Calculated properties

compound & symmetry & theory & remark & ΔE_mix vs. P-6m2 HfWN₂ and P-6m2 HfMoN₂ [meV atom⁻¹] \\
\hline
Hf₃Mo₂WN₆ & R32, No. 155 & r²SCAN+SOC & doubtful: the cell and its end members may not have kept one structure & -8.406 \\